We ran r2SCAN meta-GGA on the Rh$_{2}$In$_{3}$(0001) surface (P$\bar{3}$m1) (5.5 Å film) and found that its E$_{surf}$ is 1.1 J m-2.
We ran optPBE-vdW on a neutral Zn interstitial in Hg2Zn3S3Se2 (R3m) (40-atom cell) and found that its calculated gap between the highest occupied and lowest unoccupied levels is 0.000 eV.
We ran HSE06 hybrid DFT on a neutral gallium antisite on the copper site (Ga$_{\mathrm{Cu}}$) (site 2 of 2) in Cu$_{6}$InGa (P$\bar{6}$m2) (24-atom cell) and found that its mean density of states in a window of roughly ±0.4 eV centred on E$_{F}$ is 0.240 states/eV per atom.
We ran optB88-vdW on a slab model of the (100) surface of Sc$_{5}$SbSe$_{5}$ (about 12 Å thick (on the ordered crystal's own axes), with In for the outermost Sc) (remark: doubtful) and found that its WF is 5.4 eV.
We ran r2SCAN meta-GGA on Ga substituting for Mg in MgO (Fm-3m) (12.5% Ga) (remark: doubtful) and found that its M$_{tot}$ per cell is 0.454 Bohr magnetons and its largest local magnetic moment (spin contribution) is 0.193 Bohr magnetons.
When HfZr$_{2}$Tl$_{6}$Ga$_{3}$ (Fmmm) is calculated with HSE12s, the mean density of states in a window of roughly ±0.4 eV centred on E$_{F}$ is 0.301 states/eV per atom and the ΔE$_{mix}$ vs. I4/mmm ZrTl$_{2}$Ga and I4/mmm HfTl$_{2}$Ga is -0.485 meV atom⁻¹.
We ran r2SCAN+rVV10 on IrCoCu2Al6 (P3m1) and found that its ΔH$_{f}$ is -0.5 eV per atom.
When a neutral oxygen interstitial defect (O$_{\mathrm{i}}$) in PtBi$_{2}$ (P$\bar{3}$m1) (27-atom cell) is calculated with HSE06 hybrid DFT, the mean density of states in a window of roughly ±0.4 eV centred on E$_{F}$ is 0.427 states/eV per atom.
When Sr$_{2}$TeSeV$_{4}$O$_{16}$ (C2/m) is calculated with HSE06 hybrid DFT, the strong-absorption edge at α = 10 × 10⁴ cm⁻¹ is 3.078 eV, the optical reflectance for 589 nm light is 16.60 %, the n(589 nm) is 2.375, the imaginary part of the refractive index at 589 nm is 0.000, the n(193 nm) is 2.272 and the imaginary part of the refractive index at 193 nm is 1.018.
We ran r2SCAN+SOC on Ti$_{5}$MoC$_{4}$Si$_{2}$ (P3m1) and found that its mean density of states in a window of roughly ±0.4 eV centred on E$_{F}$ is 0.299 states/eV per atom.
We ran TASK on Te substituting for Br in Li5NBr2 (Immm) (1 in 8) and found that its M$_{tot}$ per cell is 1.001 Bohr magnetons and its largest local magnetic moment (spin contribution) is 0.236 Bohr magnetons.
We ran PET-OMat-S (machine-learned potential) on the TlCuTiTe$_{3}$(010) surface (P2$_{1}$/m) (3.9 Å film) and found that its E$_{surf}$ is 0.2 J m-2.
We ran r2SCAN+SOC on a cadmium dopant on a zinc site (Cd$_{\mathrm{Zn}}$) (site 2 of 2) in Zr$_{4}$NiZn$_{3}$ (P4/mmm) (1 in 12) (remark: doubtful: it includes the strain energy of another functional's geometry) and found that its ΔE$_{sub}$ is 0.6 eV.
When a (10-10) film of Cu5Al (about 8 Å thick ({11-20} on the underlying hexagonal axes), with Co for the outermost Cu) is calculated with SOGGA, the WF is 4.6 eV.
When TaMo$_{3}$C$_{4}$ (Pm$\bar{3}$m) is calculated with PET-MAD-S 1.6 (machine-learned potential), the average volume per atom is 11 Å³/atom.
We ran SG4 on the BeOsSi(110) surface (I4mm) (10.5 Å film) and found that its WF is 4.6 eV.
When a neutral hafnium interstitial (Hf$_{\mathrm{i}}$) in Hf$_{2}$TaS$_{5}$Te (P3m1) (36-atom cell) is calculated with vdW-DF3-opt1, the mean density of states in a window of roughly ±0.4 eV centred on E$_{F}$ is 0.311 states/eV per atom.
When the LaVO$_{4}$(100) surface (P4/nbm) (8.6 Å film) is calculated with MS-B86bl, the E$_{vac}$ − E$_{CBM}$ is 3.6 eV.
When C2 Mn1 O6 (R-3) is calculated with PBEsol+SOC, the calculated electronic band gap is 1.4 eV.
When Ti$_{3}$Zn$_{2}$O (P4$_{1}$32) is calculated with HISS, the mean density of states in a window of roughly ±0.4 eV centred on E$_{F}$ is 0.604 states/eV per atom.
When the scheelite LiYF$_{4}$(001) surface (13.3 Å film) is calculated with SevenNet-l3i5+D3(BJ) (machine-learned potential), the E$_{surf}$ is 0.8 J m-2.
When a slab model of the (001) surface of Ti$_{3}$SiC (about 12 Å thick (on the ordered crystal's own axes)) is calculated with DFT (PBEsol), the lattice constant a is 3.127 Å, the b is 7.154 Å, the mean NN distance is 2.172 Å and the out-of-plane distance between the outermost atoms is 10.63 Å.
We ran HSE06 hybrid DFT on the YZrGe(001) surface (I4/mmm) (7.9 Å film) and found that its mean density of states in a window of roughly ±0.2 eV centred on E$_{F}$ is 0.783 states/eV per atom.
When a neutral carbon vacancy (V$_{\mathrm{C}}$) in Zr$_{2}$CS MAX phase (P6$_{3}$/mmc) (32-atom cell, from the pure elements) is calculated with PET-OMat-S (machine-learned potential), the E$_{f}$ is 2.6 eV.
We ran MACE-MPA-0 (machine-learned potential) on a neutral selenium vacancy (V$_{\mathrm{Se}}$) (site 2 of 3) in Pt$_{4}$SSe$_{3}$Te$_{4}$ (Pm) (24-atom cell, from the pure elements) (remark: doubtful: it includes the strain energy of another functional's geometry) and found that its E$_{f}$ is 1.2 eV.
We ran r2SCAN+rVV10 on the Sc$_{2}$FePt(110) surface (P4/mmm) (11.2 Å film) and found that its magnetic moment per atom is 0.4 Bohr magnetons per atom.
When InAl$_{7}$P$_{4}$As$_{4}$ (Pm) is calculated with r2SCAN meta-GGA, the lattice constant a is 6.879 Å, the b is 3.970 Å and the lattice constant c is 13.06 Å.
When P substituting for S (6-fold site) in Nb3S4 (P63/m) (1 in 16) is calculated with DFT-LDA, the mean density of states in a window of roughly ±0.4 eV centred on E$_{F}$ is 0.427 states/eV per atom.
When the Ag$_{6}$Cu(11$\bar{2}$0) surface (R$\bar{3}$) (7.5 Å film) is calculated with DFT-LDA, the WF is 4.3 eV.
When the Fr$_{2}$TlAlF$_{6}$(110) surface (Fm$\bar{3}$m) (12.9 Å film) is calculated with HISS, the VBM depth below vacuum is 7.9 eV.
We ran r2SCAN meta-GGA on the ZrPbO$_{4}$(110) surface (I4$_{1}$/a) (7.4 Å film) and found that its E$_{vac}$ − E$_{CBM}$ is 5.3 eV.
When Hf$_{3}$Co$_{4}$Ge$_{2}$Si$_{2}$ (C2/m) is calculated with r2SCAN+SOC, the mean density of states in a window of roughly ±0.4 eV centred on E$_{F}$ is 0.592 states/eV per atom.